Computed values

r2SCAN+rVV10 predicts that α-In$_2$Se$_3$-type Al$_2$SeTe$_2$ QL, atomic order Se-Al-Te-Al-Te (bottom first) (homogeneous switching, fixed lattice constants, start: fourfold cation beneath, sixfold above, s = all-atom path length, polar state with fourfold cation beneath) (remark: not checked against measurements) has an electrostatic potential step at s = 4.93 Å (vacuum above minus below) of 1.77 V.